{"compound": "ScAsS", "space_group": "No. 62", "system": "temperature: 300", "method": "Boltzmann equation in the hybrid HSE06", "remark": "k-mesh untested", "mean lattice thermal conductivity at 300 K by the Boltzmann equation in HSE06 [W/(m K)]": 4.62, "lattice thermal conductivity in its worst direction at 300 K by the Boltzmann equation in HSE06 [W/(m K)]": 2.09, "ratio of the best direction's lattice thermal conductivity to the worst's at 300 K by the Boltzmann equation in HSE06": 3.61}
{"compound": "CoTi₆N₄", "space_group": "No. 63", "method": "r2SCAN+rVV10", "shear modulus [GPa]": 151, "Young's modulus [GPa]": 375}
{"compound": "Zr₆Sn₂O", "space_group": "No. 128", "method": "r2SCAN meta-GGA", "magnetic moment [μB per atom]": 0.00}
{"compound": "Ta6Mo", "space_group": "C2/m", "method": "the Boltzmann equation for a metal (r2SCAN, scaled by Ziman's formula, with PBEsol's spin-orbit correction)", "phonon-limited resistivity at 77 K by Ziman's formula in r2SCAN, with any correction for spin-orbit coupling [μΩ cm]": 3.96}
{"compound": "BaCo₂Si₂O₇", "space_group": "No. 15", "method": "r2SCAN+U", "theoretical band gap [eV]": 3.52}
{"compound": "Ca₃Mg₂In", "space_group": "No. 164", "method": "r2SCAN meta-GGA", "density [g/cm³]": 2.64, "energy above competing phases [meV/atom]": 31, "cohesive energy [eV/atom]": 2.29, "states at Fermi level [per eV per atom]": 0.58}
{"compound": "SrFeSbO₆", "space_group": "No. 149", "method": "r2SCAN meta-GGA", "magnetic moment [μB per atom]": 0.00}
{"compound": "CaBe2N2", "space_group": "I4/mcm", "method": "r2SCAN+rVV10", "magnetic moment [μB per atom]": 0.00}
{"compound": "antiperovskite Li₃OCl", "method": "r2SCAN meta-GGA", "theoretical least direct gap [eV]": 5.61}
{"compound": "IrCu₃", "space_group": "No. 166", "method": "r2SCAN meta-GGA", "density [g/cm³]": 12.80, "energy above competing phases [meV/atom]": 53, "cohesive energy [eV/atom]": 4.65, "states at Fermi level [per eV per atom]": 0.51}
{"compound": "AlVTe2O8", "space_group": "P21/c", "method": "r2SCAN+U+rVV10", "lattice thermal conductivity along a at 300 K by the Boltzmann equation in r2SCAN+U [W/(m K)]": 2.75, "lattice thermal conductivity along b at 300 K by the Boltzmann equation in r2SCAN+U [W/(m K)]": 3.83, "lattice thermal conductivity along c at 300 K by the Boltzmann equation in r2SCAN+U [W/(m K)]": 3.58, "share of the heat-carrying phonons' scattering that is by four-phonon collisions at 300 K by the Boltzmann equation in r2SCAN+U [%]": 7.0, "free path beyond which half of the heat is carried at 300 K by the Boltzmann equation in r2SCAN+U [nm]": 35.6, "mean lattice thermal conductivity with one isotope of each element at 300 K by the Boltzmann equation in r2SCAN+U [W/(m K)]": 3.25}
{"compound": "(010) MnPd₆Zn₅ surface", "space_group": "No. 65", "method": "r2SCAN meta-GGA", "work function [eV]": 4.43}
{"compound": "Cu₂ZnSiSeS₃", "space_group": "No. 8", "method": "r2SCAN+rVV10", "lattice thermal conductivity in its best direction at 300 K by the Boltzmann equation in r2SCAN [W/(m K)]": 7.77}
{"compound": "Sb8Te3", "space_group": "R-3m", "method": "r2SCAN+rVV10", "theoretical band gap [eV]": 0.00}
{"compound": "CuSnF6", "space_group": "P-1", "method": "r2SCAN+U", "remark": "the magnetic order is undecided", "largest atomic moment [μB]": 0.80, "magnetisation [T]": 0.00, "lead of parallel spins over the best other order [meV per magnetic atom]": 0.0}
{"compound": "La3HfPd12", "space_group": "P4/mmm", "method": "r2SCAN meta-GGA", "theoretical band gap [eV]": 0.00}
{"compound": "MnP-type PdSi", "method": "anisotropic Eliashberg theory in r2SCAN", "superconducting temperature by anisotropic Eliashberg theory in r2SCAN, with any correction for spin-orbit coupling [K]": 0.2}
{"compound": "Sr₃Ta₂O₈", "space_group": "No. 88", "method": "G0W0@r2SCAN (with r2SCAN's spin-orbit coupling added)", "theoretical least direct gap by G0W0 with spin-orbit coupling [eV]": 6.41, "theoretical excess of the least direct gap over the band gap by G0W0 with spin-orbit coupling [eV]": 0.00}
{"compound": "(101) Sc₄TaN₅ surface", "space_group": "No. 12", "method": "r2SCAN meta-GGA", "work function [eV]": 2.11}
{"compound": "La2InTe", "space_group": "Fm-3m", "system": "(321) surface", "method": "r2SCAN meta-GGA", "surface energy [J/m²]": 0.47}
{"compound": "(102) anti-ThCr2Si2-type La₂BiO₂ surface", "method": "r2SCAN meta-GGA", "surface energy [J/m²]": 0.72}
{"compound": "double perovskite Ba₂MnWO₆", "method": "r2SCAN+U with the gap of HSE06, with independent particles", "film's extinction coefficient k at 365 nm": 0.03, "film's refractive index n at 365 nm": 2.37}
{"compound": "MgHg₂S₃", "space_group": "No. 44", "method": "r2SCAN+rVV10", "magnetic moment [μB per atom]": 0.00}
{"compound": "SrMg₅Si₂", "space_group": "No. 71", "method": "r2SCAN meta-GGA", "density [g/cm³]": 2.40, "energy above competing phases [meV/atom]": 36, "cohesive energy [eV/atom]": 2.68, "states at Fermi level [per eV per atom]": 0.27}